First-principles data

Al (aluminium) (space group Fm-3m, #225), randomly distributed substitutional Ti on Al sites, N_defects/N_sites = 2.9/100 by r2SCAN on PBEsol geometries => approximate percentage of the projected density of states at EF on Al atoms 72 %, approximate percentage of the projected density of states at EF on Ti atoms 28 %
amorphous SiO2 between TiN(001) electrodes with 1.7 more O per nm², Ti atom (bonded to 5 N at 2.02 to 2.14 Å and 1 H at 2.08 Å; bonded to the added H; in the electrode's outer plane) at H on O's site (2.0 Å into the amorphous SiO2 from the electrode's outer plane) in a stack by LAK ΔSCF on r2SCAN geometries (remark: atoms' shifts narrowly missed their lab check; one small model of the interface) => Ti 2p3/2 CEBE (zero at EF, scale calibrated to one measured line) 455.12 eV, Ti 2p CLS vs. the average BE in the defect-free electrode interior 0.15 eV
interstitial V in amorphous Cu50Zr50, largest interstitial voids as initial sites, relaxed, arithmetic mean over sites by r2SCAN (remark: not checked against measurements; a learned potential made the glass) => formation energy in the V-rich limit (bulk V reference) 0.74 eV, E_sol(TS) of the lowest-barrier hop, ref. bulk V 1.42 eV
aqueous [Ag(C2H3O2)(OH)]⁻, linear, singlet, ligand bound by 1 carboxyl O; ligand, in any protonation state: acetate by B3LYP-D4/C-PCM with 12 explicit outer waters => average distance from silver to the coordinated carboxyl oxygen 2.125 Å, average Ag–O distance to the hydroxo ligands 2.112 Å, hydrogen-bond number NHB (donor: solute, acceptor: outer waters) 0.00, number of H-bonds accepted by the solute from the outer waters 6
breaking of the Al-As bond in a cluster model of AlAs, AlCl2(H2O)-AsH2, on reaction with HF in the aqueous phase, 3 additional explicit water molecules, 1 M etchant, direct pathway without adduct formation by r2SCAN-D4/SMD//B3LYP-D4 (remark: this method missed its lab check; the change with temperature is unreliable; the metal has fewer neighbors than in many solids, so may react far more easily than its film; the metal may hold too few waters; ωB97M-V's barriers on metals are below measured ones) => common logarithm of the transition-state theory (TST) rate per bond per second in 1 molar etchant at 80 °C 3.1
a-Si3N4 (4.3 F nm⁻², 4.3 NH nm⁻²), etch step (*N)2(*NH)SiF + HF(g) + H2O(g) → (*N)(*NH)SiF2 + *NH + H2O(g) (HF breaking the Si-N back bond (to *N), with H2O as the proton's relay), at the silicon atom that originally has one 1.59 Å Si-F bond and 1.69, 1.80 and 1.84 Å Si-N bonds, losing the 1.80 Å bond, 1.16 nm² per cell by transition-state theory on HSE06-D3(BJ)//r2SCAN+rVV10 (remark: r2SCAN+rVV10 missed its lab check on barriers; a lower path may exist; its edge-sharing tetrahedra may be unusually reactive; one patch of a glass that a learned potential made; one site of one small amorphous model; the surface is metastable, as it has a lower form) => log₁₀[k(25 °C)/s⁻¹] for reaction from the adsorbed complex -10.1, log₁₀[k(250 °C)/s⁻¹] for reaction from the adsorbed complex -0.9, log₁₀[k(600 °C)/s⁻¹] for reaction from the adsorbed complex 4.0
monoclinic zirconium oxide (space group P2_1/c, #14), O-site N neighboring O-site N (N_O–N_O), charge -1, spin 1/2, on the O site with 4 Zr at a mean 2.21 Å and the O site with 4 Zr at a mean 2.21 Å, about Ci symmetry, nucleus: N with 4 Zr at 2.12 to 2.27 Å, part of the defect and with the most spin, mean of 2 alike by HSE06 (remark: this charge is never the stable one) => smallest-magnitude principal value of the ¹⁴N hyperfine tensor -3.53 MHz, principal component of A(¹⁴N) with the second-largest magnitude -3.88 MHz, largest-magnitude principal value of the ¹⁴N hyperfine tensor 57.7 MHz, core contribution to A_iso(¹⁴N) -21.0 MHz
aqueous cleavage of the Si-O bond of SiF-O at a corner of the cube Si8O12, whose other corners bear H (a cluster model of SiO2) by HF with H3O⁺, 3 more waters included explicitly, 1 mol dm⁻³ etchant with its components already associated, proceeds associatively by ωB97M-V/SMD//B3LYP-D4 (remark: this method missed its lab check) => gas-phase electronic contribution to the activation free energy at 25 °C 56.2 kJ/mol, implicit solvation term in ΔG‡ (25 °C) -48.4 kJ/mol, ΔZPE‡ at 25 °C 9.5 kJ/mol, finite-temperature enthalpy correction to the Gibbs free energy barrier (without ZPVE) at 25 °C -0.1 kJ/mol, entropic component of the activation free energy (−TΔS, 25 °C) 58.4 kJ/mol
RuO2 (space group P42/mnm), interstitial F, another low site, F next to 2 Ru and 4 O, host O displaced off the lattice sites, 1.19 Å from the nearest ideal O site by r2SCAN (remark: run without spin, though r2SCAN would give the crystal moments) => energy quantum of the softest of the three localised fluorine vibrations with the host held fixed 34 meV, F vibrational energy ħω (middle of three modes, frozen host lattice) 54 meV, highest vibrational mode energy ħω of F (host atoms fixed) 66 meV
N substituting for O, with H added, near the a-Al2O3/a-InGaZnO4 interface, a-InGaZnO4 side of interface 1, d = 6.5 Å by r2SCAN (remark: one site in one model; the glass itself may hold the carrier; the passivant doesn't stay bonded at the defect; includes a wider rearrangement of the stack; the same calculation in HSE06 missed its lab check) => +3/0 trap level above the valence band edge of amorphous InGaZnO4 1.20 eV
a-In-Ga-O (cation ratio In:Ga = 2:1), O atom (neighbours Ga at 1.85 Å (which has 4 O), In at 2.08 Å (5 O), In at 2.31 Å (5 O); 2.19 Å from the defect) at an O vacancy (charge +2; the missing O was bonded to 2 In and 2 Ga; nearest metals In at 2.1 Å, Ga at 2.2 Å, In at 2.2 Å, Ga at 2.5 Å and Ga at 3.7 Å), broadening of 1 eV, energy axis shifted so the ZnO peak matches experiment by r2SCAN with a full core hole (remark: such values missed their lab check; a learned potential made the glass) => X-ray absorption onset E_onset at the O K edge (0.25 Mb criterion) 530.91 eV, intensity-weighted mean energy of the O K-edge absorption (528–548 eV) 538.24 eV, energy position of peak 1 of 3 in the O K-edge X-ray absorption near-edge structure 533.8 eV, O K-edge absorption peak energy (2nd of 3 peaks) 537.8 eV, energy position of peak 3 of 3 in the O K-edge absorption spectrum 544.2 eV
a-Ga-Zn-O (cation ratio Ga:Zn = 1:2), O atom (bonded to 4 Zn; 3.83 Å from the defect) at an O vacancy with one H 3.8 Å away (charge -1; as H on metal; the missing O was bonded to 2 Ga and 1 Zn; the metals nearest to the vacant site are Zn at 1.7 Å, Ga at 1.8 Å, Zn at 2.1 Å, Zn at 2.4 Å and Zn at 2.8 Å) by LAK on r2SCAN geometries (remark: such values missed their lab check; a learned potential made the glass; metals trap two of the electrons, and in HSE06 such forms are almost never as stable as charge +1) => ¹⁷O NMR quadrupolar coupling parameter C_Q 2.45 MHz
amorphous In-Ga-Zn oxide (In:Ga:Zn = 1:4:1), O atom (bonded to 3 Ga; 3.75 Å from the defect) at an O vacancy holding one H (charge +1; as H on metal; the missing O was bonded to 2 Ga; nearest metals Ga at 1.8 Å, Ga at 2.4 Å, Zn at 2.7 Å, Ga at 2.9 Å and Zn at 3.0 Å) by LAK on r2SCAN geometries (remark: such values missed their lab check; a learned potential made the glass) => ¹⁷O NMR quadrupolar coupling parameter C_Q 4.72 MHz
amorphous In-Ga-Zn oxide (In:Ga:Zn = 4:1:1), O atom (bonded to 2 In and 1 Ga at 1.86 to 2.17 Å), defect-free, quenched sample 7 by r2SCAN (remark: such values missed their lab check; a learned potential made the glass) => ¹⁷O NMR quadrupolar coupling parameter C_Q 5.73 MHz, quadrupole asymmetry parameter η 0.20
Si monovacancy near the interface between HfSiO4 and Si(001), Si side of interface 1 (upper Si(001) face adjoining HfSiO4), depth 1.8 Å, site with 4 Si neighbors by HSE06 (remark: one site in one model; the defect moves or rebonds away from this site; includes a wider rearrangement of the stack; not converged with the cell's size; this method missed its lab check) => defect level (0/-2) above EV of silicon 0.88 eV, E_CBM(Si) − ε(0/-2) 0.24 eV, 0/-2 trap level above the valence band edge of amorphous HfSiO4 3.66 eV, EC − Et (0/-2, a-HfSiO4) 2.24 eV
Mo-O bond-breaking step in wet etching of MoO3 (modeled by the MoO2(OH)-OMoO2OH cluster) by liquid water, no added explicit water, 1 mol L⁻¹ etchant, hydrolytic cleavage path by r2SCAN-D4/SMD//B3LYP-D4 (remark: this method missed its lab check; the metal has fewer neighbors than in many solids, so may react far more easily than its film; the metal may hold too few waters; ωB97M-V's barriers on metals are below measured ones; forms with a further bridge, which can be much lower, were left out) => free energy of activation ΔG_act (25 °C, max. rise from reactants or any prior minimum) 31.4 kJ/mol, log10 k (Eyring, per bond, k in s⁻¹, 25 °C, pure water) 7.3
amorphous indium gallium zinc oxide with an atomic ratio of In:Ga:Zn = 2:1:2, O atom (bonded to 1 In and 2 Zn at 1.86 to 2.10 Å), quenched sample no. 6, free of defects by r2SCAN (remark: such values missed their lab check; a learned potential made the glass) => ¹⁷O NMR quadrupolar coupling parameter C_Q 3.35 MHz, quadrupole asymmetry parameter η 0.13
gaseous CoOBr, name: bromooxocobalt by G0W0@ωB97X-D3(BJ)//ωB97X-D3(BJ) (remark: not checked against measurements) => BE of occupied level 7 (levels counted from the highest, degeneracies grouped) 12.5 eV, BE of occupied level 8 (levels counted from the highest, degeneracies grouped) 12.6 eV, BE of occupied level 9 (levels counted from the highest, degeneracies grouped) 13.9 eV, BE of occupied level 10 (levels counted from the highest, degeneracies grouped) 14.4 eV, BE of occupied level 11 (levels counted from the highest, degeneracies grouped) 15.4 eV, BE of occupied level 12 (levels counted from the highest, degeneracies grouped) 15.9 eV
bare AlN(10-10), surface Al atom (bonded to 3 N, and to C of the adsorbate; 0.2 Å above the adsorbate-free surface's top heavy atom) beside reacted SiMe3(NHSiMe3) (split into C5H16NSi2 (on Al and N) and CH3 (on Al)), coverage 0.59 per nm² by r2SCAN ΔSCF on r2SCAN+rVV10 geometries (remark: its lab check passed, but had no case like this; its calibration, in a metal, may not carry over; other products may be lower) => EB(Al 2p3/2) (adsorbate-free surface E_vac = 0, calibrated to one experimental line) 77.88 eV
O vacancy holding one H in amorphous In-Hf oxide (In:Hf = 5:1), site average by HISS + transition-state theory with r2SCAN prefactors (remark: a learned potential made the glass; not checked against measurements; in r2SCAN it would probably ionise first at some sites) => common logarithm of the jump frequency in s⁻¹ for the lowest-barrier H migration step among metal cations, charge state +1, at 100 °C -4.8, common logarithm of the jump frequency in s⁻¹ for the lowest-barrier H migration step among metal cations, charge state +1, at 250 °C 0.2, common logarithm of the jump frequency in s⁻¹ for the lowest-barrier H migration step among metal cations, charge state +1, at 400 °C 2.9
isolated Hf adatom at the B-type step (triangular microfacet) on Ru(0001) by transition-state theory on r2SCAN+rVV10 with PBEsol's prefactor (remark: this method missed its lab check on barriers; the program warned about an electronic state; the slab's magnetism may be an artefact) => Γ_hop per path on the terrace at 25 °C 480000 s⁻¹, Γ_hop per path on the terrace at 100 °C 1e+07 s⁻¹, Γ_hop per path on the terrace at 250 °C 3.2e+08 s⁻¹, Γ_hop per path on the terrace at 400 °C 2.2e+09 s⁻¹
anatase titania (space group I4_1/amd, #141), O-site N neighboring O-site N (N_O–N_O), charge +2, Ci but nearly C2h symmetry by PBEsol at r2SCAN's lattice => bond length r(N–N) in the defect center 1.234 Å
adsorbate-free α-Al2O3(1-102), ordered monolayer of the phosphonic acid C10H6F17O3P (R-PO(OH)2 → RPO3H* + H*, R = 1H,1H,2H,2H-perfluorodecyl, H* on a surface anion), areal density 3.08 nm⁻², 3-molecule supercell by rev-vdW-DF2 (remark: not checked against measurements; protons moved, so the layer isn't quite the equation's product) => monolayer formation energy per molecule from the uncoated substrate and the vapor (negative values favorable) -4.62 eV, area-normalized reaction energy with respect to the uncoated substrate and the vapor (negative values favorable) -14.2 eV/nm²
adsorbate-free Mo(110), band of the C-H stretch of CH bonded to two C and two Mo (4 modes per cell) at the reacting site before the step C5H5* → C5H4* + H* (earlier: Cp is adsorbed alone), A_cell = 1.1 nm² by rev-vdW-DF2 (remark: such values missed their lab check in r2SCAN+rVV10) => harmonic band position averaged over modes with intensities as weights 3041 cm-1